First-principles data

Zr5NiZn4 in P4/mmm by DFT-r2SCAN -> bulk modulus K 117 GPa
Ca2Ag3AuAl4 in P-4m2 by DFT-r2SCAN -> bulk modulus K 73 GPa